First-principles data

r2SCANh gives tetragonal AlGaSb2 in P-4m2 (P-4m2 ordered phase, 67% dissimilar pairs) (remark: doubtful: it includes the strain energy of another functional's geometry) an energy difference ΔE with respect to the P-4m2 arrangement having 22% dissimilar-atom pairs of 2.190 meV atom⁻¹.